crystal & space group & system & theory & calculated direct band gap [eV] & observed \\
\hline
InAlN2 & P3m1 & -4.5% uniaxial strain along [0001] & GLLB-SC & 2.440 & Al0.5In0.5N (alloy, wurtzite, P63mc): optical gap 2.56 eV (film, sputtered on sapphire, degenerate n-type 10^20-10^21 cm-3, Burstein-Moss shifted) \\